Simulation summary

gaseous CHF2CHF2⁺, doublet, cation of: 1,1,2,2-tetrafluoroethane / ωB97X-D3(BJ) / Hirshfeld charge per F atom: 0.05 e / net Hirshfeld charge on each CH fragment: 0.40 e / spin population (Hirshfeld) of each fluorine atom: 0.10 / spin population of each CH moiety from Hirshfeld analysis: 0.30
gaseous c-C4F8O, name: octafluorotetrahydrofuran / ωB97X-D3(BJ) / Hirshfeld charge per F atom: -0.08 e / lowest Hirshfeld partial charge on any C atom: 0.14 e / most positive carbon Hirshfeld atomic charge: 0.21 e / Hirshfeld partial charge on oxygen: -0.15 e
gaseous Htfac, name: trifluoroacetylacetone (enol) / ωB97X-D3(BJ) / Hirshfeld charge per F atom: -0.08 e / q_min (Hirshfeld, one C atom without attached H): 0.08 e / most positive Hirshfeld partial charge on any carbon atom not bound to hydrogen: 0.24 e / net Hirshfeld charge on the OH fragment: -0.02 e / net Hirshfeld charge on the CH fragment: -0.06 e / net Hirshfeld charge on the CH3 fragment: 0.09 e
gaseous c-C3F6⁻, doublet, anion of: hexafluorocyclopropane / ωB97X-D3(BJ) / Hirshfeld charge per F atom: -0.17 e / Hirshfeld charge per C atom: 0.01 e / spin population (Hirshfeld) of each fluorine atom: 0.08 / spin population (Hirshfeld) of each carbon atom: 0.18
gaseous C2F5Cl⁺, doublet, cation of: chloropentafluoroethane / ωB97X-D3(BJ) / Hirshfeld charge per F atom: 0.05 e / lowest Hirshfeld partial charge on any C atom: 0.23 e / most positive carbon Hirshfeld atomic charge: 0.32 e / Hirshfeld partial charge on chlorine: 0.23 e / spin population (Hirshfeld) of each fluorine atom: 0.08 / lowest Hirshfeld atomic spin density among the C atoms: 0.21
gaseous CF3SO3H⁺, doublet, cation of: trifluoromethanesulfonic acid / ωB97X-D3(BJ) / Hirshfeld charge per F atom: 0.05 e / Hirshfeld partial charge on carbon: 0.34 e / Hirshfeld partial charge on sulfur: 0.61 e / net Hirshfeld charge on the OH fragment: 0.18 e / q_min (Hirshfeld, one O atom without attached H): -0.15 e / most positive Hirshfeld partial charge on any oxygen atom not bound to hydrogen: -0.13 e
gaseous F2, name: fluorine / ωB97X-D3(BJ) / Hirshfeld charge per F atom: 0.00 e
gaseous CHF2O⁺, singlet, rearranged, cation of: difluoromethoxy radical / ωB97X-D3(BJ) / Hirshfeld charge per F atom: 0.10 e / Hirshfeld partial charge on oxygen: -0.01 e